monoclinic RhAu₃Cu₄ in C2/m, (100) facet, film thickness 4.0 Å; N12 (remark: doubtful: it includes the strain energy of another functional's geometry); surface energy γ: 1.46 J/m^2